First-principles data

Calculations on Mo3Ti6CsC6O6 (space group #189) with DFT (r2SCAN) yield a bulk modulus B_0 of 106 GPa.
Calculations on MoZr2Hf2C5 (space group #12) with DFT (r2SCAN) yield a bulk modulus B_0 of 258 GPa.
With r2SCAN+rVV10, we obtain for Sr9B8O2N12S5 (space group #5) a bulk modulus B_0 of 58 GPa.
Calculations on CuN2H6Br (space group #15) with r2SCAN+rVV10 yield a bulk modulus B_0 of 16 GPa.
With DFT (r2SCAN), we obtain for Hf3SiN (space group #63) a bulk modulus B_0 of 186 GPa.
With DFT (r2SCAN), we obtain for SnHfN2 (space group #166) a bulk modulus B_0 of 159 GPa.
With DFT (r2SCAN), we obtain for Na3Ti14N18 (space group P-31m) a bulk modulus B_0 of 204 GPa.
Calculations on Hf2SiN4 (space group #227) with DFT (r2SCAN) yield a bulk modulus B_0 of 251 GPa.
Calculations on tin thiohypodiphosphate (Sn2P2S6) (space group #7) with r2SCAN+rVV10 yield a bulk modulus B_0 of 22 GPa.
With DFT (r2SCAN), we obtain for GaCuLa4As2F2 (space group #194) a bulk modulus B_0 of 73 GPa.
With DFT (r2SCAN), we obtain for NiLu2Sb2 (space group #160) a bulk modulus B_0 of 84 GPa.
With DFT (r2SCAN), we obtain for GaTaLi2 (space group #216) a bulk modulus B_0 of 79 GPa.
Calculations on Ti6ScNaN8 (space group #225) with DFT (r2SCAN) yield a bulk modulus B_0 of 259 GPa.
Calculations on Sc3Ga4TiO12 (space group P-1) with DFT (r2SCAN) yield a bulk modulus B_0 of 164 GPa.
With DFT (r2SCAN), we obtain for Cu8Ge3 (space group #12) a bulk modulus B_0 of 136 GPa.
With DFT (r2SCAN), we obtain for Ce2Ni4Al3 (space group Cmce) a bulk modulus B_0 of 115 GPa.
With DFT (r2SCAN), we obtain for GeB31CN31 (space group #160) a bulk modulus B_0 of 379 GPa.
With DFT (r2SCAN), we obtain for Hf7HgSr16O32 (space group #10) a bulk modulus B_0 of 125 GPa.
With r2SCAN+rVV10, we obtain for alpha-Bi2O2(SeO3) (space group Aem2) a bulk modulus B_0 of 51 GPa.
Calculations on Ce2O9P2 (space group #64) with r2SCAN+U yield a bulk modulus B_0 of 124 GPa.
With r2SCAN+rVV10, we obtain for orthorhombic barium plutonate a bulk modulus B_0 of 129 GPa.
Calculations on ZnCaGe (space group #194) with DFT (PBEsol) yield a bulk modulus B_0 of 55 GPa.
Calculations on TaGaBa2O6 (space group #225) with DFT (r2SCAN) yield a bulk modulus B_0 of 172 GPa.
Calculations on TiZr2N4 (space group #227) with DFT (r2SCAN) yield a bulk modulus B_0 of 222 GPa.